Crystal; Case; Functional; Remark; Result
a-HfO2 with an OH site density of 6.7 sites/nm²; "reaction O-H* + HfCp(OMe)3 → O-Hf(C5H5)(OMe)2* + MeOH (HfCp(OMe)3 = (cyclopentadienyl)trimethoxohafnium) at a full inhibitor layer of acetic acid (bound by AcOH + OH* → C2H3O2* + H2O; 6.7 per nm²), less one molecule per cell,, 1.19 nm² cell"; r2SCAN+rVV10; "not checked against measurements; one patch of a glass that a learned potential made; other bonds change too"; reaction energy (from the separated reactants to the separated products) -0.32 eV
SiOCH, modeled as methylated amorphous SiO2 with 2.8 Si-CH3 and 1.4 OH per nm²; "triisobutylaluminium adsorbed on a full inhibitor layer of (dimethylamino)trimethylsilane (bound by SiMe3(NMe2) + H* → SiC3H9* + C2H7N; 0.7 per nm²), 1.45 nm² cell"; r2SCAN+rVV10; "not checked against measurements; one patch of a glass that a learned potential made; the slab may have a lower form"; molecular adsorption energy (negative if bound) -0.83 eV
clean (110) surface of molybdenum; "reaction Mo(CO)6 → Mo(CO)5* + CO* at a full inhibitor layer of N,N-dimethylaniline (bound by PhNMe2 → C8H10N* + ½ H2; 2.0 per nm²), less one molecule per cell,, 1.54 nm² cell"; rev-vdW-DF2//r2SCAN+rVV10; "not checked against measurements; an unconfirmed saddle"; "transition-state energy (relative to the separated reactants) -4.68 eV; activation barrier (from the adsorbed state) 0.32 eV; shift of the transition-state energy by the inhibitor (inhibited less uninhibited surface, each at its best site) -0.06 eV"
clean (111) surface of copper; "reaction HfCl4 → HfCl3* + Cl* at a full inhibitor layer of phenylphosphonic acid (bound by PhPO3H2 → PC6H6O3* + ½ H2; 4.7 per nm²), less one molecule per cell,, 1.48 nm² cell"; optB88-vdW//r2SCAN+rVV10; "not checked against measurements; the inhibitors move aside, over an unknown barrier"; reaction energy (from the separated reactants to the adsorbed products) -1.97 eV
clean (0001) surface of ruthenium; "reaction Ru(tmm)(CO)3 → Ru(tmm)(CO)2* + CO* (Ru(tmm)(CO)3 = tricarbonyl(trimethylenemethane)ruthenium) at a full inhibitor layer of p-toluidine (bound by toluidine → C7H8N* + ½ H2; 1.9 per nm²), less one molecule per cell,, 1.57 nm² cell, gas at 10 Pa"; transition-state theory on optB88-vdW//r2SCAN+rVV10; "not checked against measurements; an unconfirmed saddle; with estimated vibrations"; "Arrhenius activation energy of the reaction from the adsorbed state (250 °C) 0.51 eV; log10 of the rate constant of the reaction from the adsorbed state in s⁻¹ (250 °C) 8.1; log10 of the reverse rate constant in s⁻¹ (250 °C) 6.1; log10 of the forward rate per site in s⁻¹, ignoring the reverse reaction (250 °C) 4.2"
Cl-terminated Si0.5Ge0.5(100)-(2×1) (one Cl per dimer atom); SiH3Cl adsorbed, 1.22 nm² cell, gas at 10 Pa; transition-state theory on rev-vdW-DF2//r2SCAN+rVV10; "not checked against measurements; one random arrangement of the alloy"; log10 of the equilibrium fractional coverage by the intact molecule, ignoring reactions (250 °C) -9.5
amorphous WO3 with 4.1 × 10¹⁴ OH/cm² (model of W native oxide); "tetrakis(dimethylamido)hafnium adsorbed on a full inhibitor layer of butylphosphonic acid (bound by BuPO3H2 + OH* → PC4H10O3* + H2O; 1.4 per nm²), less one molecule per cell,, 1.46 nm² cell"; rev-vdW-DF2//r2SCAN+rVV10; "not checked against measurements; one patch of a glass that a learned potential made"; molecular adsorption energy (negative if bound) -1.33 eV
amorphous MoO3 with 4.1 OH per nm² (a model of molybdenum's native oxide); "reaction Ru(EtCp)2 → C14H17Ru* + H* (by C-H scission; Ru(EtCp)2 = bis(ethylcyclopentadienyl)ruthenium) at a full inhibitor layer of butylphosphonic acid (bound by BuPO3H2 + OH* → PC4H10O3* + H2O; 3.4 per nm²), 1.46 nm² cell, gas at 10 Pa"; transition-state theory on rev-vdW-DF2//r2SCAN+rVV10; "not checked against measurements; a structure isn't fully relaxed; from a constrained structure, not a true saddle; one patch of a glass that a learned potential made; with estimated vibrations"; "Arrhenius activation energy of the reaction from the adsorbed state (250 °C) 2.48 eV; log10 of the rate constant of the reaction from the adsorbed state in s⁻¹ (250 °C) -10.3; log10 of the reverse rate constant in s⁻¹ (250 °C) -1.4; log10 of the forward rate per site in s⁻¹, ignoring the reverse reaction (250 °C) -19.7"
bare Si-Co-Si-terminated CoSi2(111) surface; Mo(CO)6 adsorbed, 1.10 nm² cell; r2SCAN+rVV10; "a lower, reacted state exists; includes a rearrangement of the surface; the adsorbed molecule has a nearly broken bond"; "change in the cell's dipole moment on adsorption (positive if its positive end points outward) 0.05 e Å; change in work function on adsorption -0.14 eV; zero-point correction to the adsorption energy 0.02 eV; harmonic entropy of adsorption (250 °C, 1 bar) -242 J/(mol K)"
amorphous Al2O3 with 7.2 F per nm²; "reaction [C5H15NSi]* + HfCl4 → [C5H15NSi]·HfCl4 at a full inhibitor layer of (dimethylamino)trimethylsilane (bound by SiMe3(NMe2) → SiMe3(NMe2)*; 0.9 per nm²), 1.11 nm² cell"; r2SCAN+rVV10; "one patch of a glass that a learned potential made; the slab has a lower form"; "reacting Hf-N distance at the transition state 4.02 Å; reacting N-Al distance at the transition state 4.07 Å"
clean (100) surface of TiN; "reaction [C4H7O2]* + Ru(tmm)(CO)3 → [C4H7O2]Ru(tmm)(CO)2* + CO (Ru(tmm)(CO)3 = tricarbonyl(trimethylenemethane)ruthenium) at a full inhibitor layer of butanoic acid (bound by nPrCOOH → C4H7O2* + ½ H2; 5.6 per nm²), less one molecule per cell,, 1.78 nm² cell"; r2SCAN+rVV10; "not checked against measurements; from a constrained structure, not a true saddle; its electronic state is in doubt"; activation barrier (from the adsorbed state) 4.46 eV
clean (110) surface of tungsten; "MoOF4 adsorbed on a full inhibitor layer of butanethiol (bound by BuSH → C4H9S* + ½ H2; 6.1 per nm²), less one molecule per cell,, 1.48 nm² cell"; transition-state theory on rev-vdW-DF2//r2SCAN+rVV10; "not checked against measurements; it binds more strongly between the inhibitors; the adsorbed precursor is ionized, so this holds only at about one per cell; the reference layer relaxed to a lower form; with estimated vibrations"; "Arrhenius activation energy of molecular desorption (400 °C) 1.27 eV; log10 of the rate constant of molecular desorption in s⁻¹ (250 °C) 3.7; log10 of the rate constant of molecular desorption in s⁻¹ (400 °C) 6.4; log10 of the rate constant of molecular desorption in s⁻¹ (550 °C) 8.1"
disordered RuO2 layer on Ru(0001), with 3.8 OH per nm² (a model of ruthenium's native oxide); "bis(ethylcyclopentadienyl)ruthenium adsorbed on a full inhibitor layer of bis(dimethylamino)dimethylsilane (bound by SiMe2(NMe2)2 + H* → SiC4H12N* + C2H7N; 1.9 per nm²), less one molecule per cell,, 1.57 nm² cell, gas at 10 Pa"; transition-state theory on rev-vdW-DF2//r2SCAN+rVV10; "not checked against measurements; its electronic state is in doubt; one patch of a glass that a learned potential made; with estimated vibrations"; log10 of the equilibrium fractional coverage by the intact molecule, ignoring reactions (250 °C) -7.1
NH2/H-terminated Si(100)-(2×1) (one of each per dimer, all NH2 on the same side of the dimer row); reaction Si-H* + RuO4 → Si-(RuO4·H)*, 1.18 nm² cell, gas at 10 Pa; transition-state theory on optB88-vdW//r2SCAN+rVV10; "r2SCAN+rVV10 missed its lab check on sticking probabilities; a lower path may exist; a lower, reacted state exists"; "log10 of the reverse rate constant in s⁻¹ (250 °C) -15.5; log10 of the reaction probability per collision (250 °C) 0.0"
Cu2O(100) with 5.6 bridging OH per nm² (a model of copper's native oxide), carrying the product of O-H* + Ru(dmpd)2 → O-Ru(dmpd)* + Hdmpd; reaction Ru(dmpd)* + H2 → RuH* + Hdmpd, 1.43 nm² cell, gas at 10 Pa; transition-state theory on HSE06-D3(BJ)//r2SCAN+rVV10; "not checked against measurements; a bond of the adsorbed molecule is much longer than in the gas; a spin crossing wasn't calculated; the precursor's own reaction is doubtful; the product can fall back, so it assumes a further step that takes 1 s; the reference surface relaxed to a lower form"; "log10 of the net rate per site in s⁻¹, ignoring competing reactions (150 °C) -9.6; log10 of the net rate per site in s⁻¹, ignoring competing reactions (250 °C) -9.7; log10 of the net rate per site in s⁻¹, ignoring competing reactions (350 °C) -8.4; log10 of the net rate per site in s⁻¹, ignoring competing reactions (450 °C) -5.9"
amorphous Si3N4 with 4.3 NH2 and 4.3 NH per 100 Å² of surface; "reaction [C7H5O2]* + MoO2Cl2 → Cl* + [C7H5O2]MoO2Cl at a full inhibitor layer of benzoic acid (bound by PhCOOH + NH2* → C7H5O2* + NH3; 4.3 per nm²), less one molecule per cell,, 1.16 nm² cell"; rev-vdW-DF2//r2SCAN+rVV10; "not checked against measurements; its edge-sharing tetrahedra may be unusually reactive; one patch of a glass that a learned potential made; the slab has a lower form"; reaction energy (from the separated reactants to the adsorbed products) 0.19 eV